compound & space group & system & method & remark & result \\
\hline
monoclinic O$_8$Sr$_2$V$_3$ & C2/m & (100) face, Sr-terminated, with 4 O beneath & r2SCAN+U & The ionisation energy lies outside the usual range, so it may be wrong & site-projected magnetic moment of the outermost V atoms 0.80 μ_B \\
columbite-type NiV2O6 & Pbcn & (100) surface, ending in O over V & r2SCAN+U & - & site-projected magnetic moment of the outermost Ni atoms 1.66 μ_B \\